DFT results

According to r2SCAN, for the best-conducting or the mean polarisation, calcium lutetium hafnium nitride (CaLuHf2N4) (R-3m, No. 166) has a lowest plasmon energy for the electric field along the most conductive direction or averaged over directions of 1.81 eV.
At the r2SCAN, for the best-conducting or the mean polarisation level, LiHf3N4 (I4/mmm) shows a lowest plasmon energy for the electric field along the most conductive direction or averaged over directions of 1.98 eV.
At the r2SCAN, for the best-conducting or the mean polarisation level, Nb3Ta3Ba5CsO18 (Pmm2, No. 25) shows a lowest plasmon energy for the electric field along the most conductive direction or averaged over directions of 2.05 eV.
At the r2SCAN, for the best-conducting or the mean polarisation level, GaMg12P3N4 (P4/mmm, No. 123) shows a lowest plasmon energy for the electric field along the most conductive direction or averaged over directions of 0.95 eV.
At the r2SCAN, for the best-conducting or the mean polarisation level, Al20Si4P15 (Pmma) (wavelength: 555, thickness: 200) (remark: above a zero of ε1 at 1.23 eV that is too damped to count) shows a lowest plasmon energy for the electric field along the most conductive direction or averaged over directions of 16.92 eV.
At the r2SCAN, for the best-conducting or the mean polarisation level, yttrium zirconium nitride (YZrN2) (Fd-3m, No. 227) shows a lowest plasmon energy for the electric field along the most conductive direction or averaged over directions of 2.39 eV.
At the r2SCAN, for the best-conducting or the mean polarisation level, barium bismuth oxide (Ba7Bi8O24) (R32, No. 155) shows a lowest plasmon energy for the electric field along the most conductive direction or averaged over directions of 1.70 eV.
According to r2SCAN, for the best-conducting or the mean polarisation, zinc scandium titanium nitride (ZnSc8Ti9N18) (R3m, No. 160) has a lowest plasmon energy for the electric field along the most conductive direction or averaged over directions of 1.82 eV.
At the r2SCAN, for the best-conducting or the mean polarisation level, Ca2Al3Zr14N19 (P3m1) shows a lowest plasmon energy for the electric field along the most conductive direction or averaged over directions of 2.62 eV.
According to r2SCAN, for the best-conducting or the mean polarisation, intermetallic MgPtIn (F-43m, No. 216) (remark: above a zero of ε1 at 3.90 eV that is too damped to count) has a lowest plasmon energy for the electric field along the most conductive direction or averaged over directions of 6.99 eV.
According to r2SCAN, for the best-conducting or the mean polarisation, Nd5CaP2S4 (C2/m, No. 12) has a lowest plasmon energy for the electric field along the most conductive direction or averaged over directions of 1.87 eV.
At the r2SCAN+rVV10, for the best-conducting or the mean polarisation level, neodymium manganese telluride (Nd2MnTe7) (Cmcm, No. 63) (wavelength: 633, thickness: 10) shows a lowest plasmon energy for the electric field along the most conductive direction or averaged over directions of 2.18 eV.
At the r2SCAN, for the best-conducting or the mean polarisation level, barium bismuth oxide (Ba5Bi6O18) (C2/m, No. 12) shows a lowest plasmon energy for the electric field along the most conductive direction or averaged over directions of 1.75 eV.
At the r2SCAN, for the best-conducting or the mean polarisation level, Al2WCN2 (R3m) shows a lowest plasmon energy for the electric field along the most conductive direction or averaged over directions of 1.16 eV.
At the r2SCAN, for the best-conducting or the mean polarisation level, intermetallic Li5Mg5Ga2 (C2/m, No. 12) shows a lowest plasmon energy for the electric field along the most conductive direction or averaged over directions of 11.34 eV.
According to r2SCAN, for the best-conducting or the mean polarisation, scandium hafnium nitride (Sc3HfN4) (Pm-3m, No. 221) (wavelength: 633, thickness: 10) has a lowest plasmon energy for the electric field along the most conductive direction or averaged over directions of 1.87 eV.
At the r2SCAN+rVV10, for the best-conducting or the mean polarisation level, Mg2La3As2S2 (R-3m, No. 166) shows a lowest plasmon energy for the electric field along the most conductive direction or averaged over directions of 1.80 eV.
According to r2SCAN, for the best-conducting or the mean polarisation, Tb8P2S7 (P-31m) has a lowest plasmon energy for the electric field along the most conductive direction or averaged over directions of 1.94 eV.
According to r2SCAN, for the best-conducting or the mean polarisation, strontium yttrium telluride (SrY2Te3) (Immm, No. 71) has a lowest plasmon energy for the electric field along the most conductive direction or averaged over directions of 1.86 eV.
At the r2SCAN, for the best-conducting or the mean polarisation level, K2C8Br (R-3m, No. 166) shows a lowest plasmon energy for the electric field along the most conductive direction or averaged over directions of 2.16 eV.
At the r2SCAN, for the best-conducting or the mean polarisation level, yttrium gold oxide (Y3AuO) (Cmcm, No. 63) (remark: above a zero of ε1 at 1.22 eV that is too damped to count) shows a lowest plasmon energy for the electric field along the most conductive direction or averaged over directions of 12.68 eV.
According to r2SCAN, for the best-conducting or the mean polarisation, magnesium iridium boride (MgIrB) (P6_222, No. 180) (remark: above a zero of ε1 at 0.23 eV that is too damped to count) has a lowest plasmon energy for the electric field along the most conductive direction or averaged over directions of 20.88 eV.
According to r2SCAN, for the best-conducting or the mean polarisation, nickel silicide (Ni2Si) (Pnma, No. 62) (remark: above a zero of ε1 at 1.66 eV that is too damped to count) has a lowest plasmon energy for the electric field along the most conductive direction or averaged over directions of 21.58 eV.
At the r2SCAN, for the best-conducting or the mean polarisation level, lithium magnesium sulfide (Li3MgS8) (R-3, No. 148) (wavelength: 633, thickness: 10) shows a lowest plasmon energy for the electric field along the most conductive direction or averaged over directions of 1.46 eV.